Computed values

At the r2SCAN meta-GGA level, the CsCl-type PdAl(110) surface (10.9 Å thick film) (remark: doubtful: it includes the strain energy of another functional's geometry) shows a surface energy γ of 1.33 J/m².
According to DFT (PBEsol), the (100) surface of Ga5AsSb4 in I-4 (14.3 Å film) has a surface energy γ of 0.73 J/m².
In the lab, Cu (Fm-3m) shows a mean surface energy of 1.67 J/m² (solid-vapour, used for boundary data at 1065 C). At the PBE+D3(BJ) level, the hcp Cu(0001) surface in P63/mmc (10.6 Å thick film) shows a surface energy γ of 2.15 J/m².
According to PET-OMat-S (machine-learned potential), the tetragonal Li2BaGa2(100) surface in I4/mmm (9.9 Å thick film) has a surface energy γ of 0.44 J/m².
According to DFT-LDA, the monoclinic Ni3Sn4(001) surface in C2/m (10.2 Å thick film) (remark: doubtful: it includes the strain energy of another functional's geometry) has a surface energy γ of 1.13 J/m².
According to DFT (PBE), the hexagonal TiPdGe(10-10) surface in P-62m (15.4 Å thick film) has a surface energy γ of 1.69 J/m².
According to DFT (PBEsol), the BCT-ZnO(110) surface (13.7 Å thick film) has a surface energy γ of 1.02 J/m².
At the DFT (PBEsol) level, the monoclinic Co4SiGe(010) surface in P21/m (5.6 Å thick film) shows a surface energy γ of 2.41 J/m².